With PBEsol on HSE06 geometries, we obtain for the point defect Ir_{Ga} in zinc-blende gallium monoarsenide [F-43m] (defect charge +1, electron spin 1/2, point symmetry close to C_3v) (remark: sensitive to the k-mesh) a total arsenic spin population of 0.41 electrons, a total gallium spin population of 0.24 electrons and a total iridium spin population of 0.35 electrons. Calculations on interstitial Li in zinc-blende GaP [F-43m] with r²SCAN with HSE06 band edges (remark: a lower state may be missing) yield a highest stable charge state of 1 e and a lowest value of q among the stable charge states of 0.00 e. Calculations on Zr on Hf's site in HfO2 [Pca21] (charge -1, spin 1/2, about C1 symmetry, nucleus: Hf with 7 O at 2.04 to 2.27 Å, 3.52 Å from the atom with the most spin) with PBEsol on HSE06 geometries (remark: hardly checked against measurements for such a metal; the electron may be partly the host's own; the isotropic part lacks core polarization) yield a ¹⁷⁷Hf Fermi contact hyperfine interaction of 14.7 MHz and an axial part (A∥ − A_iso)/2 of the ¹⁷⁷Hf hyperfine tensor of 0.46 MHz. Calculations on the point defect Ba_{Cd} in cubic cadmium(II) telluride with HSE06 yield a sole stable charge state of 0.00 e. With DD-PBE0, we obtain for substitutional Cl on the O site in amorphous In-Zn-O (In:Zn = 1:2) (on a fourfold-coordinated O site with Zn (1.92, 1.99, 2.08 Å) and In (2.10 Å) neighbors in the pristine host) (remark: a learned potential made the glass; not checked against measurements; one site in one model) a Fermi level, counted upwards from the conduction band minimum, at which the ion takes two electrons and parts into a neutral O vacancy and a distant ion (charge +1) of 0.28 eV. Calculations on an ordered monolayer of the carboxylic acid C12H25NO2 (R-COOH → RCOO* + ½ H2, R = 11-aminoundecyl) on clean tungsten (110) surface (Γ = 4.04 molecules nm⁻², 2/cell) with rev-vdW-DF2 (remark: not checked against measurements) yield a work function of the bare surface of 5.12 eV. Calculations on an In atom (bonded to 6 O; 3.90 Å from the defect) at an O vacancy holding one H (charge -1; as H on metal; the missing O was bonded to 1 In and 2 Ga; nearest metals Ga at 1.6 Å, In at 1.7 Å, Ga at 2.1 Å, In at 3.5 Å and In at 3.6 Å) in amorphous In-Ga-Zn oxide (In:Ga:Zn = 4:1:1) with r²SCAN (remark: such values missed their lab check, which had only other elements; a learned potential made the glass; it may ionize in a larger cell; metals trap two of the electrons, and in HSE06 such forms are almost never as stable as charge +1) yield a ¹¹⁵In NMR quadrupolar coupling parameter C_Q of -214 MHz and an electric field gradient asymmetry parameter of 0.74. With r²SCAN with HSE06 band edges + a polaron self-interaction correction, we obtain for the point defect Li_{Al} in monoclinic GaAl7N8 [Cm] (ordered alloy, Wyckoff position 2a, coordinated by 4 N at an average distance of 1.90 Å) (remark: a lower state may be missing; such peaks were too low in GaN) a PL peak position for radiative electron capture by the -1 charge state of 2.36 eV. With r²SCAN+rVV10//rev-vdW-DF2, we obtain for SiH2CH3 adsorbed on Si-terminated PtSi(011) (axes b < a < c) precovered with 5.1 F per nm² (1.58 nm² cell) (remark: the same calculation in rev-vdW-DF2 missed its lab check on clean surfaces) a formation energy E_f with respect to gaseous CH4, SiH4 and H2 of -0.29 eV and a ΔΔE_ads vs. clean surface (positive = weaker binding) of 0.63 eV. Calculations on an O atom (neighbours Ga at 1.85 Å (which has 4 O), Zn at 2.07 Å (5 O), In at 2.12 Å (4 O); 3.01 Å from the defect) at an O vacancy (charge 0; the missing O was bonded to 3 In and 1 Ga; nearest metals Ga at 1.7 Å, In at 1.9 Å, In at 2.4 Å, In at 2.9 Å and In at 3.5 Å) in amorphous In-Ga-Zn oxide (In:Ga:Zn = 10:1:1) (1 eV broadening, energy scale calibrated to ZnO's measured peak) with LAK with a full core hole on r²SCAN geometries (remark: not checked against measurements; a learned potential made the glass) yield an O K-edge σ_abs at peak 1 of 4 of 0.82 Mb, a σ_abs at O K-edge peak 2 of 4 of 0.95 Mb, an O K-edge absorption cross section at the 3rd of 4 peaks of 0.94 Mb and an oxygen K-edge X-ray absorption cross section at peak 4 of 4 of 0.45 Mb. Calculations on Ge on Y's site next to N on O's site in cubic Y2O3 [Ia-3] (charge +3, spin 1/2, on the Y site with 6 O at a mean 2.28 Å, about C1 symmetry, nucleus: Y with 6 O at 2.20 to 2.42 Å, 3.27 Å from the atom with the most spin) with PBEsol on HSE06 geometries (remark: the isotropic part lacks core polarization) yield a ⁸⁹Y isotropic hyperfine coupling constant of -7.21 MHz and a ⁸⁹Y uniaxial hyperfine constant (A∥ − a_iso)/2 of -0.99 MHz. Calculations on Zn on C's site in MoC [P-6m2] (rich limits set by the pure elements or spontaneous vacancies, ignoring other compounds) with RPBE on r²SCAN geometries (remark: not checked against measurements) yield a heat of solution of bulk zinc at the Mo-rich limit of 5.30 eV and a heat of solution of bulk zinc at the C-rich limit of 5.67 eV. With G0W0@ωB97X-D3(BJ)//ωB97X-D3(BJ), we obtain for gaseous Ir(acac)(chd) (name: (acetylacetonato)(1,3-cyclohexadiene)iridium) (remark: not checked against measurements) a binding energy of occupied level 25, counted from the highest, with levels of like energy grouped of 19.9 eV, a binding energy of occupied level 26, counted from the highest, with levels of like energy grouped of 22.5 eV, a binding energy of occupied level 27, counted from the highest, with levels of like energy grouped of 23.2 eV, a binding energy of occupied level 28, counted from the highest, with levels of like energy grouped of 23.8 eV, a binding energy of occupied level 29, counted from the highest, with levels of like energy grouped of 24.6 eV and a binding energy of occupied level 30, counted from the highest, with levels of like energy grouped of 26.2 eV. With harmonic transition-state theory on r²SCAN+rVV10//rev-vdW-DF2, we obtain for the reaction Al(N(CH3)2)2(Cp)* → Al(N(CH3)2)2* + (Cp)* on Al-terminated D023-ZrAl3(110) (remark: the same calculation in rev-vdW-DF2 missed its lab check on barriers) a 200 °C forward rate constant, log10(k/s⁻¹) of 7.5, a 300 °C forward rate constant, log10(k/s⁻¹) of 8.4, a 400 °C forward rate constant, log10(k/s⁻¹) of 9.1, a log10 of the reverse rate coefficient in s⁻¹ per surface site at 300 °C, for unit coverages of the reacting species of 5.3 and a common logarithm of the reaction probability per molecule striking the surface from the gas at 300 °C of 0.0. Calculations on a C atom (in C11H24N3Zr; bonded to 3 H and N; C-N 1.47 Å; one of 4 alike) of reacted ZrCp(NMe2)3 (turned into C11H24N3Zr (with H from the slab, on O)) on Si(100)(2×1) with 0.5 ML OH and 0.5 ML H paired on each dimer, with OH confined to one side of the row (adsorbate coverage of 0.85 per nm²) with HSE06 ΔSCF on r²SCAN+rVV10 geometries (remark: not checked against measurements; the surface is metastable, as it has a lower form; other products may be lower) yield a C 1s binding energy shift with respect to C bound to 3 H and one N in gas-phase CpZr(NMe2)3 of -0.39 eV. Calculations on an O atom (bonded to 2 In and 1 Ga at 1.79 to 2.15 Å) in amorphous indium gallium oxide with an atomic In:Ga ratio of 1:2 (quenched structure 8, no defects) with LAK on r²SCAN geometries (remark: such values missed their lab check; a learned potential made the glass) yield an electric quadrupole coupling constant C_Q of the O-17 nucleus of 4.39 MHz. Calculations on interstitial Mn in galena (PbS) [Fm-3m] (with the pure elements as reservoirs) with rev-vdW-DF2 with HSE06 band edges (remark: a lower state may be missing; not checked against measurements) yield a midgap formation energy of 0.85 eV and a most stable charge state with the Fermi level at midgap of 2 e. With BEEF-vdW on rev-vdW-DF2 geometries, we obtain for an ordered monolayer of the thiol C6H6S (R-SH → RS* + ½ H2, R = phenyl) on clean iridium (111) surface (Γ = 4.49 molecules nm⁻², 2/cell) (remark: not checked against measurements; a thicker slab probably binds a little more strongly) a reaction energy per molecule relative to the uncoated surface and gas-phase molecules (negative = favorable) of -1.18 eV. With DD-r²SCAN, we obtain for P on Si's site next to interstitial H in α-quartz SiO2 [P3221] (net spin 1 μB at charge -1 and 0 μB at charge -2, in a metastable form at charge -1) (remark: one charge is never the lowest (negative U); the pair isn't bound at some charges; such values missed their lab check) a structural relaxation energy of the q = -1 state from the atomic positions of the q = -2 state of 1.78 eV, a Huang–Rhys factor for lattice relaxation after the charge-state change -2 → -1, evaluated in charge state -1 of 55, a 1D effective phonon energy ħΩ, charge -1, -1/-2 CCD of 28 meV, a structural relaxation energy of the q = -2 state from the atomic positions of the q = -1 state of 2.00 eV, a Huang–Rhys factor for lattice relaxation after the charge-state change -1 → -2, evaluated in charge state -2 of 54 and a 1D effective phonon energy ħΩ, charge -2, -1/-2 CCD of 33 meV. Calculations on perovskite-phase SrTiO3 with Pb occupying 2 of the Sr sites in 8 formula units (one stress-free SQS supercell, Pm symmetry, apc ≤ bpc ≤ cpc) with PBEsol on r²SCAN+rVV10 geometries (remark: this method missed its lab check) yield an electronic contribution to the permittivity along a of 6.61, a high-frequency dielectric constant along b of 6.49 and an ε^∞_cc of 6.31. With HSE06, we obtain for Si_Ga near the SiO2/GaN heterointerface on the polar faces (3.3 Å from the SiO2/Ga-face GaN(0001) interface (interface 1), on the GaN side) (remark: one site in one model; one charge is only metastable; this method missed its lab check) a (0/-1) charge transition level above the VBM of GaN of 3.60 eV. Calculations on one substitutional hafnium atom on the molybdenum sublattice 0.1 Å beneath the Mo/Si-terminated (110) facet of tetragonal-phase MoSi2 with BEEF-vdW on rescaled rev-vdW-DF2 geometries (remark: the same calculation in rev-vdW-DF2 missed its lab check on pure metals) yield a Hf-for-Mo substitution energy vs. solid hafnium and molybdenum of -0.13 eV and a segregation energy E_seg with respect to the same type of site at a depth of 4.6 Å (negative if this site is favoured) of -1.21 eV. With HISS, we obtain for the point defect Sc_{Al} in sapphire (aluminium oxide) (total magnetic moment 0 μB for q = 0 and 1 μB for q = -1) a mass-weighted lattice relaxation ΔQ between the 0 and -1 charge states of 1.10 amu^½ Å and a largest shift in atomic position between the relaxed 0 and -1 charge states of 0.11 angstrom. With harmonic transition-state theory on rev-vdW-DF2, we obtain for AlH2I* dissociating to AlHI* + H* on Al/Cu-terminated θ-CuAl2(101) (remark: this method missed its lab check on barriers) a 200 °C forward rate constant, log10(k/s⁻¹) of 11.5, a 300 °C forward rate constant, log10(k/s⁻¹) of 11.8, a 400 °C forward rate constant, log10(k/s⁻¹) of 11.9, a log10 of the reverse rate coefficient in s⁻¹ per surface site at 300 °C, for unit coverages of the reacting species of 9.9 and a common logarithm of the reaction probability per molecule striking the surface from the gas at 300 °C of 0.0. Calculations on the gas-phase abstraction In(CH3)3 + F → In(CH2)(CH3)2 + HF with ωB97X-D3(BJ) yield a r(C–H) of the reacting bond in the first reactant of 1.10 angstrom, a MBO(C–H) for the reacting bond in the first reactant of 0.95, a q(In) (Hirshfeld, reactant 1) of 0.60 e and a reaction-centre C charge in the first reactant by Hirshfeld partitioning of -0.31 e. Calculations on the ligand redistribution SnH2(CH3)2(g) + AlH3(g) → SnH3(CH3)(g) + AlH2(CH3)(g) with PW6B95-D3(BJ)//ωB97X-D3(BJ) (remark: not checked against measurements) yield an activation enthalpy at 298 K relative to the separated reactants on the singlet surface of 23.3 kJ mol⁻¹. Calculations on a Zn atom (bonded to 3 O and 1 H; to 4 O without the defect; 1.80 Å from the defect) at an O vacancy holding one H (charge -1; as H on metal; the missing O was bonded to 1 In, 1 Ga and 2 Zn; nearest metals Ga at 1.9 Å, Zn at 2.1 Å, In at 2.4 Å, Zn at 2.6 Å and In at 3.3 Å) in amorphous indium gallium zinc oxide with an atomic ratio of In:Ga:Zn = 1:1:4 with LAK on r²SCAN geometries (remark: such values missed their lab check; a learned potential made the glass; it may ionize in a larger cell; metals trap two of the electrons, and in HSE06 such forms are almost never as stable as charge +1) yield a ⁶⁷Zn NMR quadrupolar coupling parameter C_Q of -24.4 MHz. With DD-PBE0, we obtain for a substitutional chlorine impurity (Cl_O) in amorphous InGaZnO4 prepared by melt quenching at 270 K/ps (averaged across sites) (remark: a learned potential made the glass; not checked against measurements; some of its traps are shallow in r2SCAN, and may ionise in a larger cell) an Ec − ε(+1/-1) of -0.12 eV. With PBEsol on HSE06 geometries, we obtain for F on O's site next to F on O's site in monoclinic ZrO2 [P21/c] (charge +1, spin 1/2, on the O site with 3 Zr at a mean 2.09 Å and the O site with 3 Zr at a mean 2.09 Å, about C1 symmetry, nucleus: Zr with 7 O at 2.07 to 2.27 Å, 3.28 Å from the atom with the most spin) (remark: hardly checked against measurements for such a metal; the orbital term is left out, and may be large; the isotropic part lacks core polarization) a ⁹¹Zr anisotropic hyperfine coupling constant b (A∥ = a + 2b) of -4.84 MHz. Calculations on B on Si's site next to interstitial H in HfSiO4 [I41/amd] (charge -1, spin 1/2, about C1 symmetry, nucleus: B with 3 O at 1.44 to 1.48 Å, part of the defect and with the most spin) with DD-PBE0 on HSE06 geometries (remark: this charge is never the stable one) yield an isotropic ¹¹B hyperfine coupling constant of 224 MHz, a dipolar hyperfine coupling T of ¹¹B (A∥ = a_iso + 2T) of 29.4 MHz, a ¹¹B nuclear quadrupole coupling eQV_zz/h of -0.54 MHz and a Voronoi spin population of the atom of 0.438 electrons. Calculations on an O atom (neighbours Ga at 1.87 Å (which has 4 O), Ga at 1.88 Å (2 O), Zn at 1.93 Å (4 O); 2.73 Å from the defect) at an O vacancy holding one H (charge -1; as H on metal; the missing O was bonded to 2 Ga and 2 Zn; nearest metals Ga at 1.1 Å, Ga at 1.7 Å, Zn at 2.3 Å, Zn at 2.4 Å and Zn at 3.5 Å) in amorphous Ga-Zn oxide (Ga:Zn = 1:1) with HSE06 ΔSCF on r²SCAN geometries (remark: not checked against measurements; a learned potential made the glass; metals trap two of the electrons; without the cell's charged background, about 0.2 eV higher per unit of positive charge) yield an O 1s chemical shift in binding energy, referenced to the average of all O sites in the defect-free film of -0.12 eV. With detailed balance with unit sticking on optB88-vdW//rev-vdW-DF2, we obtain for the H2 adsorbate on Rh(100) (remark: the same calculation in rev-vdW-DF2 missed its lab check on binding energies; some starts fell apart, so it may be short-lived) a log10 k_des (s⁻¹) at 200 °C of 11.1, a log10 k_des (s⁻¹) at 300 °C of 11.1 and a log10 k_des (s⁻¹) at 400 °C of 11.1.